Computed values

* Si, H_i-O_i complex, charge 0, spin 1/2, about Cs symmetry, nucleus: Si with 1 H at 1.72 Å and 3 Si at 2.32 Å, with the most spin: DD-PBE0 on HSE06 geometries (remark: this charge is never the stable one; probably depends on the cell's size; the isotropic part lacks core polarization) isotropic hyperfine constant a(²⁹Si) -57.4 MHz, anisotropic ²⁹Si hyperfine constant b (A∥ = a + 2b) -23.2 MHz